Calculated properties

- amorphous SiO2 with 4.1 OH per nm², (benzene)(1,3-cyclohexadiene)ruthenium adsorbed on a full inhibitor layer of (dimethylamino)trimethylsilane (bound by SiMe3(NMe2) + H* → SiC3H9* + C2H7N; 2.8 per nm²), 1.45 nm² cell: transition-state theory on r2SCAN+rVV10 (remark: not checked against measurements; one patch of a glass that a learned potential made; the slab has a lower form; with estimated vibrations) kB T² d ln k_des/dT for molecular desorption at 250 °C 0.52 eV, log10 of the pre-exponential for desorption of the adsorbed molecule without reaction, in s⁻¹, at 250 °C 17.9, common logarithm of k_des in s⁻¹ for the molecularly adsorbed species leaving intact at 150 °C 11.6, common logarithm of k_des in s⁻¹ for the molecularly adsorbed species leaving intact at 250 °C 12.9